Simulation summary

When the lithium bismuth selenide LiBiSe2 (P4mm) is calculated with PBE+D3 (remark: doubtful: it includes the strain energy of another functional's geometry), the formation energy is -0.68 eV/atom. We ran PET-MAD-S 1.6 (machine-learned potential) on NbSbF (R3m) (remark: doubtful: it includes the strain energy of another functional's geometry) and found that its formation energy is -1.17 eV/atom. We ran r2SCAN meta-GGA on the zinc scandium lead oxide ZnSc2PbO6 (P-6m2) and found that its formation energy is -2.33 eV/atom. We ran PBE+U on the rubidium indium vanadium oxide Rb2In2V2O7 (P-31m) and found that its formation energy is -2.10 eV/atom. When CsMgCl3 (R-3m) is calculated with DFT-LDA, the formation energy is -2.16 eV/atom. We ran PET-MAD-S 1.6+D3(BJ) (machine-learned potential) on ordered W0.5Mo0.5Se1.75Te0.25 (P3m1) and found that its formation energy is -0.62 eV/atom. We ran revPBE on the magnesium osmium phosphide MgOsP2 (R3m) (remark: doubtful: it includes the strain energy of another functional's geometry) and found that its formation energy is 0.05 eV/atom. We ran GGA-PBE on CuZn2O3 (C2) (remark: doubtful) and found that its formation energy is -1.09 eV/atom.